Computed values

At the r²SCAN+rVV10 level, the reaction MoF6 → MoF5* + F* (opening one of the surface's Si-O bonds) on SiOCH model surface of methylated a-SiO2 (2.8 Si-CH3/nm², 1.4 OH/nm²) (1.45 nm² supercell) (remark: one patch of a glass that a learned potential made; the slab may have a lower form) shows a Mo-O distance at the transition state (a bond that the reaction forms) of 2.25 Å, a F-Si distance at the transition state (a bond that the reaction forms) of 2.00 Å, a Mo-F distance at the transition state (a bond that the reaction breaks) of 2.00 Å, a O-Si distance at the transition state (a bond that the reaction breaks) of 1.78 Å and a lower bound on the transition state's imaginary frequency of 92 cm-1.